HSE06-D3(BJ)//r²SCAN+rVV10 gives the etch step (*Cl)(*O)2ZnCl → the surface without it + ZnCl2(g) (ZnCl2 leaving; once the site has reacted with 2 HCl) on pristine amorphous InGaZnO4 surface (simulation cell with a 1.16 nm² cross-section parallel to the surface) (remark: not checked against measurements; one patch of a glass that a learned potential made; other bonds change too) a reaction energy to the separated products of 1.94 eV.